Calculated properties

r²SCAN gives ZrRuIrIn in F-43m a 4d orbital population per Zr atom (occupied states) of 2.9, a DOS-weighted average of E − EF over occupied Zr 4d states of -3.36 eV, a 4d orbital population per Ru atom (occupied states) of 7.5, a DOS-weighted average of E − EF over occupied Ru 4d states of -2.49 eV, a 5d orbital population per Ir atom (occupied states) of 8.0 and a DOS-weighted average of E − EF over occupied Ir 5d states of -3.38 eV.